Simulation summary

- freestanding ZrO2 membrane with (101) faces and 8 cation layers, derived from the polar oIII polymorph (Pca2_1), polar axis c, with 1 × (NH2⁻ added on the positive face and H⁺ added on the negative face) per 37 Å² cell: one-shot HSE06 on r2SCAN+rVV10 orbitals and geometries (remark: not checked against measurements; sensitive to the arrangement of H) ionisation potential shift relative to the clean slab (measured from the bulk valence band maximum, averaged over the two faces) -0.53 eV
- freestanding Hf0.5Zr0.5O2 membrane with (101) faces and 8 cation layers, derived from the polar oIII polymorph (Pca2_1), polar axis c, Hf and Zr in alternate planes, with 5 H2O taken up on each face per 37 Å² cell: one-shot HSE06 on r2SCAN+rVV10 orbitals and geometries (remark: not checked against measurements; some molecules are loosely bound and turn easily; sensitive to the arrangement of H) ionisation potential shift relative to the clean slab (measured from the bulk valence band maximum, averaged over the two faces) -0.18 eV
- suspended 8-cation-layer-thick TiO2 membrane cut parallel to the (100) plane of anatase (I41/amd), 2×1 cell, with 7 H2O taken up on each face per 72 Å² cell: one-shot HSE06 on r2SCAN+rVV10 orbitals and geometries (remark: not checked against measurements; some molecules are loosely bound and turn easily; sensitive to the arrangement of H) ionisation potential shift relative to the clean slab (measured from the bulk valence band maximum, averaged over the two faces) -0.78 eV
- antipolar Pbca HfO2 (100) slab in vacuum (6 cation layers), indexed on a 10.0 × 5.2 × 5.0 Å cell, with 4 H2O taken up on each face per 26 Å² cell: one-shot HSE06 on r2SCAN+rVV10 orbitals and geometries (remark: not checked against measurements; some molecules are loosely bound and turn easily; sensitive to the arrangement of H) ionisation potential shift relative to the clean slab (measured from the bulk valence band maximum, averaged over the two faces) -0.03 eV